| formula | system | theory | remark | result |
|---|---|---|---|---|
| amorphous WO3 surface (4.1 OH nm⁻²) representing the native oxide on W compared with the amorphous SiO2 surface (4.1 OH nm⁻²) | initial uptake of MoOCl4 with no inhibitor, precursor at 10 Pa | transition-state theory on optB88-vdW//r²SCAN+rVV10 (no better than guessing on published processes) | r2SCAN+rVV10 missed its lab check on sticking probabilities; first steps on ideal surfaces, not a film's selectivity; one patch of a glass that a learned potential made; the slab has a lower form; this approach missed its lab check on selectivity; uptake on oxidised W may be too low | decimal log of the ratio of uptake rates on oxidized W and on SiO2 at 250 °C -1.0; decimal log of the ratio of uptake rates on oxidized W and on SiO2 at 400 °C -0.6; decimal log of the ratio of uptake rates on oxidized W and on SiO2 at 550 °C -0.3 |
| amorphous SiO2 with 4.1×10¹⁴ OH/cm² | reaction Mo(cht)(CO)3 → Mo(cht)(CO)2* + CO (Mo(cht)(CO)3 = tricarbonyl(cycloheptatriene)molybdenum) at a full inhibitor layer of bis(dimethylamino)dimethylsilane (bound by SiMe2(NMe2)2 + H* → SiC4H12N* + C2H7N; 2.1 per nm²), less one molecule per cell,, 1.45 nm² cell | HSE06-D3(BJ)//r²SCAN+rVV10 | not checked against measurements; a lower path may exist; an unconfirmed saddle; one patch of a glass that a learned potential made; the reference layer relaxed to a lower form; the slab has a lower form | apparent activation energy relative to the separated reactants 0.92 eV; ETS − EIS, with the adsorbed state as initial state (IS) 1.78 eV; ETS(inhibited) − ETS(uninhibited), each at its best site 0.36 eV |
| transition state for diffusion of N into the ferromagnetic Co(0001) surface | 2.1 N atoms/nm², between its most stable site on the surface and that up to 2.15 Å deep | rev-vdW-DF2 | - | Δz of N from the topmost clean-surface atoms (positive outward) -0.06 Å; N–Co nearest-neighbour distance 1.70 Å; Bader charge of the nitrogen atom -0.95 e; change in the slab's magnetic moment -2.6 μB |
| the reaction SiCl2(CH3)2* → SiCl2CH3* + CH3* on W(110) | - | harmonic transition-state theory on r²SCAN+rVV10//rev-vdW-DF2 | the same calculation in rev-vdW-DF2 missed its lab check on barriers; a lower path, on which other bonds change too, may exist | base-10 logarithm of the forward reaction rate constant in s⁻¹ at 200 °C 5.5; base-10 logarithm of the forward reaction rate constant in s⁻¹ at 300 °C 6.6; base-10 logarithm of the forward reaction rate constant in s⁻¹ at 400 °C 7.3; log10 of the reverse reaction rate per site in s⁻¹ at unit coverages and 300 °C -8.8; log10 of the reactive uptake coefficient per gas-surface collision at T = 300 °C -2.8 |